DFT results

Task: estimate the r2SCAN+U+rVV10 result for SnVF₄ (space group P2₁/c, no. 14).
Answer: formation energy -2.71 eV/atom

Task: estimate the r2SCAN result for In3O5 (space group Cmcm).
Answer: crystallographic density D_x 6.88 g/cc, energy relative to competing phases 228 meV atom⁻¹ and E_coh 4.18 eV/atom